PET-OMAD-S (machine-learned potential) gives GaAlSb2 (I-42d, tetragonal) (remark: without LO-TO splitting) a highest zone-center phonon frequency of 315 cm⁻¹.
PET-OMAD-S (machine-learned potential) predicts that In2GaAlP3Sb (Cm) (+2% biaxial strain in the (001) plane) (remark: without LO-TO splitting) has a highest zone-center phonon frequency of 370 cm⁻¹.
GGA-PBEsol predicts that Ca6PtAg (Amm2, orthorhombic) (+0.75% strain applied along the [010] axis) (remark: without LO-TO splitting) has a highest zone-center phonon frequency of 197 cm⁻¹.
r²SCAN gives Hf4RuAl (I422, tetragonal) (remark: without LO-TO splitting) a highest zone-center phonon frequency of 350 cm⁻¹.
SevenNet-0 (machine-learned potential) predicts that Heusler TaCo2Al (-0.75% strain applied along the [110] axis) (remark: without LO-TO splitting) has a highest zone-center phonon frequency of 239 cm⁻¹.
GGA-PBEsol gives Pb2O3 (P2_1/c, monoclinic) (+1% strain applied along the [100] axis) (remark: without LO-TO splitting) a highest zone-center phonon frequency of 547 cm⁻¹.
HSE gives Ta2AlB (P6_3/mmc, hexagonal) (remark: without LO-TO splitting) a highest zone-center phonon frequency of 716 cm⁻¹.
r²SCAN predicts that Y3GaO6 (Cmc2_1, orthorhombic) (remark: without LO-TO splitting) has a highest zone-center phonon frequency of 676 cm⁻¹.
GGA-PBEsol predicts that Sc3Ir2Ag (P4/mmm) (remark: without LO-TO splitting) has a highest zone-center phonon frequency of 318 cm⁻¹.
GGA-PBEsol gives Mn4CP (I422) (remark: without LO-TO splitting) a highest zone-center phonon frequency of 514 cm⁻¹.
r²SCAN predicts that Y2ScInN4 (P4/mmm) (remark: without LO-TO splitting) has a highest zone-center phonon frequency of 501 cm⁻¹.
PET-OMAD-S+D3(BJ) (machine-learned potential) gives LiBeZrAu (F-43m, cubic) (remark: without LO-TO splitting) a highest zone-center phonon frequency of 408 cm⁻¹.
r²SCAN predicts that rutile NbO2 (in the MoO2 lattice) (remark: without LO-TO splitting) has a highest zone-center phonon frequency of 659 cm⁻¹.
PET-MAD-S 1.6 (machine-learned potential) gives Ti3Ru2In3 (P-62m, hexagonal) (remark: without LO-TO splitting) a highest zone-center phonon frequency of 241 cm⁻¹.
GGA-PBEsol gives CuSnBi (F-43m, cubic) (remark: without LO-TO splitting) a highest zone-center phonon frequency of 113 cm⁻¹.
rVV10 predicts that ZrMoSe3Te (P3m1, trigonal) (sheared by +1.5% between the [1-100] and [0001] axes) (remark: without LO-TO splitting) has a highest zone-center phonon frequency of 277 cm⁻¹.